Computed values

When an interstitial O impurity at the (1 -4 0)/(-10 -2 7) asymmetric Σ51 boundary, 48.9°, in bcc Mo (site ranked 49 of 121 by stability with a machine-learned interatomic potential (1 = most stable), 0.81 solute atoms/nm²) is calculated with PBEsol + Landauer transport (remark: the same calculation in r2SCAN missed its lab check on pure metals' clean boundaries), the specific resistance added to the clean boundary's is -0.013 fΩ m², the specific resistance is 0.969 fΩ m², the mean electron reflection probability (incident from the (1 -4 0) grain) is 56.0 %, the mean electron reflection probability (incident from the (-10 -2 7) grain) is 53.7 % and the Landauer conductance per area is 0.5659 ×10¹⁵ S/m².
We ran PBEsol + Landauer transport on Al at the Σ5(001) twist GB in fcc Cu (substitutional solute on the Cu site, 3.13 atoms nm⁻²) (remark: the same calculation in r2SCAN missed its lab check on pure metals' clean boundaries; may not be converged) and found that its specific resistance added to the clean boundary's is 0.036 fΩ m², its specific resistance is 0.197 fΩ m², its mean electron reflection probability is 17.9 % and its Landauer conductance per area is 0.9115 ×10¹⁵ S/m².
When the hcp Ru (20-21)[1-210] symmetrical tilt grain boundary containing P (substitutional solute on the Ru site, 1.39 atoms nm⁻²) is calculated with PBEsol + Landauer transport (remark: the same calculation in r2SCAN missed its lab check on pure metals' clean boundaries; may not be converged), the specific resistance added to the clean boundary's is 0.067 fΩ m², the specific resistance is 0.539 fΩ m², the mean electron reflection probability is 44.6 % and the Landauer conductance per area is 0.8281 ×10¹⁵ S/m².